{"formula": "SrSn2SbAs", "sg": "No. 12", "xc": "r2SCAN+rVV10", "mean atomic volume [A^3/atom]": 30}
{"formula": "AgAsCO", "sg": "No. 11", "xc": "HSE06+D3(BJ)", "E_f [eV per atom]": 0.1}
{"formula": "Al2Se5", "sg": "No. 87", "case": "-2% uniaxial strain parallel to [100]", "xc": "r²SCAN", "remark": "without LO-TO splitting", "ω_max(Γ) [1/cm]": 414}
{"formula": "Hf3RuZn2", "sg": "No. 123", "xc": "PET-OMAD-S (machine-learned potential)", "mean atomic volume [A^3/atom]": 17}
{"formula": "rock-salt GaTe", "case": "(001) plane strained biaxially by +0.75%", "xc": "PBEsol+SOC", "D(E) averaged from about 0.2 eV below to about 0.2 eV above EF [states/eV per atom]": 0.397, "mean magnitude of the group velocity on the Fermi surface [10⁵ m/s]": 11.42}
{"formula": "Ga4N3As", "sg": "No. 156", "case": "(10-10) plane strained biaxially by +3%", "xc": "r2SCAN+D3(BJ)-ATM", "remark": "doubtful", "strain energy per atom [meV atom⁻¹]": 19.11}
{"formula": "HfSnSi2O8", "sg": "I-4m2", "xc": "r²SCAN", "average electron effective mass [mₑ]": 0.45}
{"formula": "CaPd2PSb", "sg": "No. 107", "xc": "PBEsol", "D(E) averaged from about 0.2 eV below to about 0.2 eV above EF [states/eV per atom]": 0.368, "isotropic shear modulus μ (Hill approximation) [GPa]": 29.63, "aggregate Young's modulus Y (VRH) [GPa]": 80.82, "elastic modulus C11 [GPa]": 143.3, "elastic modulus C12 [GPa]": 57.66, "elastic modulus C13 [GPa]": 87.30}
{"formula": "Ca2AgCuAs2", "sg": "No. 187", "case": "keeping the Sr2AgCuAs2 lattice", "xc": "PBEsol", "D(E) averaged from about 0.2 eV below to about 0.2 eV above EF [states/eV per atom]": 0.154}
{"formula": "AuCu2", "sg": "No. 12", "xc": "PBEsol", "lattice parameter a [angstrom]": 9.838, "unit-cell edge length b [angstrom]": 2.748, "c [angstrom]": 6.178, "mass density [g/cm^3]": 13.49, "mean nearest-neighbor separation [angstrom]": 2.534, "cell angle beta (conventional cell) [°]": 107.3}
{"formula": "ordered AlP0.8As0.2", "sg": "No. 44", "case": "P = 2 GPa", "xc": "PBEsol", "calculated minimum direct band gap [eV]": 1.235}
{"formula": "MnCoZn4", "sg": "P4/mmm", "xc": "HSE06", "calculated bandgap [eV]": 0.0}
{"formula": "ordered In0.25Ga0.75Sb0.25As0.75", "sg": "No. 38", "xc": "r²SCAN", "lowest Γ-point phonon frequency excluding acoustic modes (imaginary reported as negative) [1/cm]": 48.77}
{"formula": "Pb4SnSe3Te2", "sg": "No. 160", "xc": "r²SCAN", "calculated minimum direct band gap [eV]": 0.584}
{"formula": "B5N4Sb", "sg": "No. 82", "xc": "r²SCAN", "K0 [GPa]": 222}
{"formula": "BaIr2BAs", "sg": "No. 107", "xc": "PBEsol", "lowest Γ-point phonon frequency excluding acoustic modes (imaginary reported as negative) [1/cm]": 83.27, "phonon-limited basal-plane resistivity at 300 K [μΩ cm]": 42.26, "e-ph resistivity at 300 K (I ∥ c) [μΩ cm]": 34.76, "electron-phonon coupling constant λ": 0.250, "electronic mean free path at T = 300 K [nm]": 8.241}
{"formula": "LiSr2BiO", "sg": "No. 123", "xc": "r²SCAN", "remark": "doubtful: the gap is so narrow that the bands may be inverted", "average electron effective mass [mₑ]": 0.15}
{"formula": "K2GeBr4", "sg": "No. 12", "xc": "GW (G0W0 from PBEsol)", "calculated bandgap [eV]": 3.7}
{"formula": "Sc3As2", "sg": "No. 166", "xc": "HSE06", "D(E) averaged from about 0.2 eV below to about 0.2 eV above EF [states/eV per atom]": 0.605}
{"formula": "Sr2Zn2In2Al3Ga", "sg": "C2", "xc": "N12", "E_f [eV per atom]": -0.2}
{"formula": "ordered In0.5Ga0.5P0.25As0.75", "sg": "No. 160", "case": "P = 4 GPa", "xc": "r²SCAN", "calculated bandgap [eV]": 0.5}
{"formula": "Ba3Sc4O9", "sg": "No. 166", "xc": "PBEsol", "lowest Γ-point phonon frequency excluding acoustic modes (imaginary reported as negative) [1/cm]": -73.60, "direction-averaged optical dielectric constant": 4.768, "n∞ (orientational average)": 2.183, "signed birefringence (nε − nω)": 0.069}
{"formula": "PrYO2", "sg": "No. 166", "xc": "MACE-MPA-0 (machine-learned potential)", "remark": "without LO-TO splitting", "ω_max(Γ) [1/cm]": 570}
{"formula": "SnPbInI7", "sg": "No. 8", "xc": "r²SCAN", "calculated minimum direct band gap [eV]": 1.779}